Simulation summary

Al3Pt (space group Pnma), (100) slab, 10.2 Å thick layer | r²SCAN | work function 4.28 eV
TaNbGe (space group Pnma), (001) surface, 16.9 Å film | BEEF-vdW | work function 4.49 eV
Al2Zn4Sc3 (space group C2/m), (001) slab, 14.5 Å thick layer | HSE03 | work function 3.75 eV
TiZr4C5 (space group I4/mmm), (110) slab, 4.6 Å thick layer | HISS | work function 3.24 eV
CaBaSi (space group Pnma), (010) slab, 5.0 Å thick layer | rMS-RPBEl | work function 1.75 eV
PdAu2Sn6 (space group C2/m), (100) surface, 15.1 Å film | r²SCAN | work function 4.42 eV
Ta3Zr2C5 (space group I4/mmm), (110) slab, 9.1 Å thick layer | TASK | work function 2.78 eV
IrRhNi2 (space group I-4m2), (100) surface, 3.6 Å film | HSE06 | work function 5.21 eV
MgHfZrZn (space group P4mm), (110) surface, 6.5 Å film | HSE06 | work function 3.62 eV
Ba2As (space group I4/mmm), (100) slab, 7.4 Å thick layer | PBEsol | work function 2.54 eV
Al5Cu2 (space group I4/mmm), (101) slab, 8.3 Å thick layer | HSE06 | work function 4.03 eV
CuAgSc4 (space group P4/mmm), (110) slab, 9.1 Å thick layer | PBEsol | work function 3.28 eV
NiYGe3 (space group Cmmm), (100) slab, 8.1 Å thick layer | LDA | work function 4.35 eV
RhCuLaGe2 (space group I-4m2), (100) slab, 8.4 Å thick layer | N12 | work function 3.34 eV
PdTe5 (space group P2/m), (100) slab, 20.3 Å thick layer | LDA | work function 5.02 eV
Zr4NiCu (space group I422), (100) surface, 9.8 Å film | HSE06 | work function 3.11 eV
YGeBi (space group Cmcm), (001) slab, 12.4 Å thick layer | HSE06 | work function 3.73 eV
eta-Mn3N2 (space group I4/mmm), (101) slab, 10.9 Å thick layer | r²SCAN (remark: not the ground state) | work function 4.05 eV
Cu2Mg2Ca, (010) thin film, ~9 Å thick, indexed on the ordered crystal's axes | r²SCAN | work function 3.36 eV
Nb2FeS6 (space group C2/m), two-dimensional crystal, 1 layer thick | r²SCAN | work function 5.56 eV
Sc2Ag3 (space group I4/mmm), (110) surface, 4.9 Å film | HSE06 | work function 3.65 eV
Bi2Sb2Ga2Te9 (space group C2/m), two-dimensional crystal, 2-layer-thick film | rVV10 (remark: doubtful) | work function 5.04 eV
NiCoCaGe2 (space group I-4m2), (100) slab, 4.0 Å thick layer | optB88-vdW | work function 3.80 eV
Zn2IrMg (space group I-4m2), (100) slab, 5.6 Å thick layer | TM | work function 4.25 eV
AlCo2Zr2 (space group P4/mbm), (100) slab, 3.4 Å thick layer | SOGGA | work function 3.20 eV
NiPt2Co (space group Pmm2), (110) slab, 8.6 Å thick layer | r²SCAN | work function 5.20 eV
Ni6Pd2Fe (space group C2/m), (100) slab, 10.2 Å thick layer | HISS (remark: doubtful: the run may have ended in a false, metastable or unconverged electronic or spin state) | work function 4.28 eV
CoLaBN (space group P4/nmm), (100) slab, 5.5 Å thick layer | PBEsol | work function 3.23 eV
Ga2NbZr3C2 (space group P3m1), (11-20) slab, 8.1 Å thick layer | PBEsol | work function 3.10 eV
NbCuTe2 (space group P21/m), (010) surface, 3.8 Å film | PBEsol | work function 4.43 eV
ZnAg4Pd5 (space group P4/mmm), (110) slab, 8.0 Å thick layer | PBEsol | work function 4.85 eV
NiScP (space group Pnma), (001) slab, 3.5 Å thick layer | WC | work function 2.27 eV